Computed values

compound, space group, system, theory, remark, result
"thermal ALD of MoSi2 on Si-terminated tetragonal MoSi2(112) from Mo(C6H6)2, then Si2H6", -, "doses: 10 Pa for 2 s then 100 Pa for 10 s, with 5 s purges", a mean-field microkinetic model on rev-vdW-DF2 (worse than guessing on published processes), "this model missed its lab check; the model has no sink for the precursor's carbon, so any that stays limits growth; saturation is unsure, as dense layers rebuild the surface; self-limited growth, with solid SiC favoured", net Mo growth per cycle (300 °C) 0.19 atoms/nm²; net Si growth per cycle (300 °C) 0.39 atoms/nm²
vapor-phase elimination of atomic F from PO2F to give PO2, -, -, r2SCAN-D4//ωB97X-D3(BJ), not checked against measurements, bond dissociation energy at 0 K 5.03 eV
ligand substitution [Al(H2O)6]³⁺ + SO3²⁻ → [Al(SO3)(H2O)5]⁺ + H2O in water, -, "ligand, in any protonation state: sulfite", ωB97M-V/SMD//B3LYP-D4 with 12 explicit outer waters, this method missed its lab check; the method's mean absolute error on like measurements is 1.8 log units, log10 of the binding constant at 25 °C 8.9; standard Gibbs energy of reaction at 25 °C -50.7 kJ/mol
OH-terminated 4H-SiC(0001) (one OH per surface Si atom), -, "reaction O-H* + HfCl4 → O-HfCl3* + HCl, cell footprint 0.98 nm², gas pressure set to 10 Pa", transition-state theory on HSE06-D3(BJ)//r2SCAN+rVV10, r2SCAN+rVV10 missed its lab check on sticking probabilities; an unconfirmed saddle; on the hexagonally stacked one of this polytype's two terraces; with estimated vibrations, Arrhenius activation energy of the reaction from the adsorbed state (250 °C) 0.40 eV; log10 of the rate constant of the reaction from the adsorbed state in s⁻¹ (250 °C) 10.1; log10 of the reverse rate constant in s⁻¹ (250 °C) 5.1; log10 of the reaction probability per collision (250 °C) 0.0
interstitial O in a-InGaZnO4 at a reduced density of 5.24 g/cm³, -, "charge 0, as a peroxide ion, with O bonded to Ga at 1.99 Å, In at 2.21 Å, and O bonded to Zn at 2.07 Å, In at 2.25 Å, Zn at 2.29 Å", DFT-r2SCAN, a learned potential made the glass, "O-O bond length 1.477 Å; highest harmonic wavenumber of the defect's atoms, with the host held 893 cm-1; mean Bader charge of that O -0.73 e"
cubic scandium trialuminide, Pm-3m, "free-standing (111) nanofilm (thickness 1.18 nm), thickness: 5 atomic layers, adsorbate: F (ordered, top side only), coverage: 3.5 atoms/nm²", DFT-r2SCAN, -, density of states at the Fermi level (per atom of the conductor) 0.419 states/(eV atom)
"Ti3/MoS2 monolayer, freestanding, with 1 in 16 top S atoms vacant", -, non-reacted adsorption configuration, rev-vdW-DF2, "the same calculation in r2SCAN+rVV10 missed its lab check; only one of the forms has an atom in the vacancy; the heaped form may be barely stable, or a saddle; the flat form isn't level", energy of the heaped or upright form less the flat-lying form 3.05 eV
reaction MoH2(Cp)* → MoH2* + (Cp)* on Mo(321), -, -, rev-vdW-DF2, "this method missed its lab check; the barrier may be far too high, as the path may not begin at the reactant's lowest pose; DFT didn't follow the whole path", activation barrier from the adsorbed reactant 1.35 eV